Computed values

Compound	Case	Functional	Remark	Result
F at the coincidence interface of Cu(111) with N-terminated WC-type TaN(0001)	one solute atom per 0.66 nm², matched at 4:3 surface cells, rotated by 30°, TaN strained by -0.6% and -0.6%	PBEsol	not checked against measurements; an idealized interface, with no sites tried inside the TaN	segregation energy from a substitutional site in bulk Cu (negative if bound) (most stable site) -0.63 eV
Si-doped Σ19(331)[1-10] symmetric tilt GB of fcc Cu	one solute atom per 1.11 nm²	PBEsol	the same calculation in r2SCAN missed its lab check	segregation energy from a substitutional site in bulk Cu (negative if bound) (most stable site) -0.21 eV
Cl at the coincidence interface of Cu(111) with W(110)	substituting on the most open Cu site, one solute atom per 1.11 nm², matched at 10:8 surface cells, rotated by 5.3°, W strained by -0.3% and -2.3%	r²SCAN	not checked against measurements; an idealized interface, with no sites tried inside the W	segregation energy from a substitutional site in bulk Cu (negative if bound) -0.02 eV